Calculated properties

Formula	Case	Theory	Remark	Result
α-cristobalite SiO2(101) surface with 4.9 single silanol groups per nm²	band of the Si-O stretch of OH bonded to Si (mixed with the motion of the slab's own bonds; 4 modes per cell) at the reacting site after the step O-H* + SiMe3Cl → O-SiMe2Cl* + CH4, 1.6 nm² cell	r2SCAN+rVV10	the product may have lower forms	bond length averaged over the stretching bonds 1.621 angstrom; axial component of the bond's Cartesian interatomic force constant 27.8 eV/Å²; contribution of the assigned motion to the band 67 %
amorphous InGaZnO4 slab bearing 6.9 OH per square nanometer of surface	band of the Si-Cl stretch of Cl bonded to Si (mixed with the Si-Si stretch of Si bonded to three Cl and Si; the higher in wavenumber of 2 such; one mode per cell) at the reacting site after the step O-Si(SiCl3)Cl2* + H2O → O-Si(SiCl3)Cl(OH)* + HCl (earlier: Si2Cl6 binds at O-H and loses Cl as HCl; SiCl3 = trichlorosilyl), 1.2 nm² cell	PBEsol	one small patch, and a learned potential made the glass; another conformer than in r2SCAN+rVV10; the product may have lower forms	bond length averaged over the stretching bonds 2.054 angstrom
Ir(111) (clean)	band of the Ir-O stretch of O bonded to Ir and Mo (one mode per cell) at the reacting site after the step MoOCl4 → MoOCl3* + Cl*, 1.0 nm² cell	PBEsol	the product may have lower forms	bond length averaged over the stretching bonds 2.048 angstrom
pristine Si(001)(2×1)	band of the symmetric Si-C stretch of C bonded to four Si (mixed with the motion of the slab's own bonds; skeletal bend at C bonded to four Si; one mode per cell) at the reacting site after the step SiH2Cl2(g) → SiHCl2* + H* (at the two atoms of one dimer (bare Si and bare C)), 2.4 nm² cell	r2SCAN+rVV10	the product may have lower forms	bond length averaged over the stretching bonds 1.968 angstrom; axial component of the bond's Cartesian interatomic force constant 6.9 eV/Å²; contribution of the assigned motion to the band 27 %
hydroxylated m-HfO2(-111) (2.3 terminal OH and 2.3 μ-OH per nm²)	band of the Si-O stretch of O bonded to Hf and Si (one mode per cell) at the reacting site after the step O-H* + Si2Cl6 → O-Si(SiCl3)Cl2* + HCl (SiCl3 = trichlorosilyl), 1.3 nm² cell	rev-vdW-DF2	the product may have lower forms	bond length averaged over the stretching bonds 1.655 angstrom